Computed values

Y,Ge-codoped t-HfO2 (P42/nmc) with 12.5% Y and 6.25% Ge on the cation sublattice and 3.12% of O sites vacant for charge compensation (fully relaxed, single Hf26Y4Ge2O62 SQS) was studied in r²SCAN (remark: the same calculation in r2SCAN+rVV10 missed its lab check; the tetragonal cell is distorted, and is tetragonal only on average), where its mean static relative permittivity at constant strain equals 31.7, its lowest principal low-frequency permittivity at constant strain, electronic plus ionic equals 26.7, its intermediate principal component of the static permittivity tensor (clamped) equals 31.6 and its largest principal low-frequency dielectric constant, clamped (fixed strain) equals 36.7.